Simulation summary

ordered ZnSn0.5Si0.5As2 in I-42m, no. 121; DFT-LDA (remark: doubtful: the gap is so narrow that the bands may be crossed or inverted); theoretical smallest direct gap 0.106 eV
silver aluminum sulfide in P3m1, no. 156, +1.5% isotropic strain within the (11-20) plane; DFT (PBEsol); strain normal to the (11-20) plane -1.119 %